Simulation summary

When the tin niobium sulfide SnNbS₂ in No. 194 is calculated with r2SCAN, the enthalpy of formation is -0.99 eV/atom.
When rock-salt ScC in Fm-3m is calculated with r2SCAN, the enthalpy of formation is -0.25 eV/atom.
We ran PBEsol on the calcium lead erbium sulfide CaPb₄Er₄S₁₁ in No. 12 and found that its enthalpy of formation is -1.49 eV/atom.
When BaI₂Cl₄ in No. 139 is calculated with r2SCAN, the enthalpy of formation is -1.29 eV/atom.
We ran r2SCAN+rVV10 on Cu₃NbSe₃S in No. 160 and found that its enthalpy of formation is -0.61 eV/atom.
We ran r2SCAN on NaPtH2 in R-3m and found that its enthalpy of formation is -0.18 eV/atom.
We ran r2SCAN+rVV10 on the potassium copper selenide KCu₈Se₈ in No. 139 and found that its enthalpy of formation is -0.27 eV/atom.
When Cu₃Ga₃Se₄Br₄ in No. 23 is calculated with r2SCAN+D4, the enthalpy of formation is -0.64 eV/atom.